First-principles data

When a Ga atom (with a share of the trapped electrons; neighbours O at 1.95, 2.01, 2.03 and 2.07 Å; nearest metal Ga at 2.54 Å; 1.68 Å from the defect) at an O vacancy (charge 0; the missing O was bonded to 2 Ga; nearest metals Ga at 1.7 Å, Ga at 1.7 Å, Zn at 2.7 Å, Ga at 2.9 Å and Zn at 3.1 Å) in non-crystalline In–Ga–Zn oxide with [In]:[Ga]:[Zn] = 1:4:1 is calculated with HSE06 ΔSCF on r2SCAN geometries (remark: not checked against measurements; a learned potential made the glass), the core-level Ga 2p binding-energy shift (relative to its element's mean in the defect-free film) is -0.29 eV.
When a Ga atom (bonded to 4 O at 1.82 to 1.90 Å; 3.2 Å from the defect's centre; 3.5 Å into the amorphous InGaZn4O7 from the interface) at an O vacancy with added N (charge +2; spin moment 1 μB; 0.6 Å into the amorphous InGaZn4O7 from the interface) in a stack of a-Al2O3 on a-InGaZn4O7 is calculated with HSE06 ΔSCF (remark: atoms' shifts narrowly missed their lab check; one small model of the interface; the mean of any spin-split line; includes a wider rearrangement of the stack), the core-level Ga 2p binding-energy shift (relative to the same atom without the defect) is 0.17 eV.
When a Ga atom (with a share of the trapped electrons; neighbours O at 1.88, 1.91 and 1.92 Å; nearest metal Ga at 2.54 Å; 1.66 Å from the defect) at an O vacancy (charge 0; the missing O was bonded to 2 Ga and 1 Zn; nearest metals Ga at 1.5 Å, Ga at 1.7 Å, Zn at 2.5 Å, Ga at 3.5 Å and Ga at 3.8 Å) in amorphous Ga-Zn oxide (Ga:Zn = 1:1) is calculated with HSE06 ΔSCF on r2SCAN geometries (remark: not checked against measurements; a learned potential made the glass), the core-level Ga 2p binding-energy shift (relative to its element's mean in the defect-free film) is 0.00 eV.
We ran HSE06 ΔSCF on a Ga atom (bonded to 3 N at 1.97 to 2.07 Å and 1 Ga at 2.65 Å; 1.9 Å from the defect's centre; 4.5 Å into the GaN from the interface) (the higher in binding energy of 2 such) at an N vacancy (charge -1; 3.4 Å into the GaN from the interface) in a stack of SiO2 on GaN(1-100) (remark: atoms' shifts narrowly missed their lab check; one small model of the interface) and found that its core-level Ga 2p binding-energy shift (relative to the same atom without the defect) is -0.96 eV.